When Ca2CmTaO6 (Pc) is calculated with r2SCAN, the magnitude of the Cm spin magnetic moment with spin-orbit coupling is 6.17 μB and the net spin magnetic moment including spin–orbit interaction is 6.83 μB per formula unit. We ran r2SCAN on La2ScSn2 (P4/mbm) and found that its absolute local spin moment on Sc including SOC is 0.21 μB and its net spin magnetic moment including spin–orbit interaction is 0.63 μB per formula unit. When Li2TlMnBr6 (R-3) is calculated with r²SCAN+U+rVV10, the absolute local spin moment on Mn including SOC is 4.49 μB. We ran r2SCAN on Pt12Pd3Fe (P4/mmm) and found that its absolute local spin moment on Fe including SOC is 3.54 μB, its absolute local spin moment on Pd including SOC is 0.11 μB and its net spin magnetic moment including spin–orbit interaction is 5.66 μB per formula unit. When Co3Cr3Sb2O16 (P1) is calculated with r²SCAN+U, the absolute local spin moment on Cr including SOC is 1.75 μB and the net spin magnetic moment including spin–orbit interaction is 7.00 μB per formula unit. We ran r²SCAN+U+rVV10 on FeSn2O2Cl2 (C2/m) and found that its absolute local spin moment on Fe including SOC is 3.37 μB. When KLiNp2Cl8 (P-1) is calculated with r²SCAN+U, the absolute local spin moment on Np including SOC is 3.56 μB and the net spin magnetic moment including spin–orbit interaction is 7.76 μB per formula unit. When AmKFr2Cl6 (Fm-3m) is calculated with r²SCAN+rVV10, the absolute local spin moment on Am including SOC is 5.52 μB and the net spin magnetic moment including spin–orbit interaction is 5.83 μB per formula unit.